## TiBr2Cl (Amm2)
HSE06+D3 results
theoretical smallest direct gap: 1.708 eV

## Co3Cr2Mn (C2/m)
r²SCAN+rVV10 results
V/N: 10 Å^3/atom

## Fe5TiB2 (Immm), same cell size and shape as HfFe5B2
r2SCAN results
remark: doubtful
near-Fermi-level density of states (DOS, window half-width ≈ 0.2 eV): 0.365 states/eV per atom
near-EF spin polarization: 2.34 %
maximum site-projected spin moment: 2.480 μB

## VMoS2Se2 (P-6m2)
SCAN results
remark: doubtful: it includes the strain energy of another functional's geometry
formation energy: -0.9 eV atom⁻¹

## Ba3CaTe2Se2 (Ima2)
PBEsol results
formation energy: -1.9 eV atom⁻¹

## Ga2S2Te (I41md), +1% uniaxial strain along [100]
r2SCAN results
remark: doubtful
hole effective mass (harmonic mean over directions): 1.732 m₀

## CuSbN2 (I-42d)
PBEsol+D3 results
elastic modulus C44: 49.30 GPa
Hill-averaged Poisson ratio: 0.382
polycrystalline longitudinal elastic wave velocity vl: 5.255 km/s
polycrystalline shear wave velocity: 2.295 km/s
Debye temperature derived from elastic moduli: 326.1 K

## Ni2Pt5Co2Pd (P2/m)
EAM (force field) results
V/N: 13 Å^3/atom

## ordered Cs0.75Na0.25Se (Immm)
SevenNet-l3i5 (machine-learned potential) results
incompressibility: 11 GPa

## Zn2MoTi2Zr (Cmmm)
r²SCAN+SOC results
near-Fermi-level density of states (DOS, window half-width ≈ 0.2 eV): 0.851 states/eV per atom

## Hf2CSe (P63/mmc)
LDA results
V/N: 15 Å^3/atom

## ZrMo2Se8 (P-3m1)
TPSS results
remark: doubtful: the gap is so narrow that the bands may be inverted
hole effective mass (harmonic mean over directions): 0.486 m₀